* OH-terminated m-HfO₂(1̄11) (terminal OH: 2.3 nm⁻², bridging OH: 2.3 nm⁻²), surface Hf atom (bonded to 6 O, and to N of the adsorbate; 1.5 Å below the adsorbate-free surface's top heavy atom) beside the adsorbed product of the step O-H* + O-Zr(C5H5)(NMe2)2* → (O)2Zr(C5H5)(NMe2)* + HNMe2 (earlier: ZrCp(NMe2)3 binds at O-H and loses NMe2 as HNMe2), coverage 0.76 per nm²: r²SCAN ΔSCF on r²SCAN+rVV10 geometries (remark: its lab check passed, but had no case like this; its calibration, in a metal, may not carry over; the product may have lower forms; less sure for a transition metal in a compound) EB(Hf 4f7/2) (adsorbate-free surface E_vac = 0, calibrated to one experimental line) 21.22 eV